DFT results

orthorhombic NiPt5 (Cmmm, no. 65)
functional: BEEF-vdW
enthalpy of formation: 0.0 eV atom⁻¹

Cr2Fe3Sn3 (Pmmm)
functional: PBEsol+DMFT
maximum dynamically screened moment of a d shell in the paramagnetic state: 2.891 μ_B
maximum instantaneous local moment of a d shell: 3.314 μ_B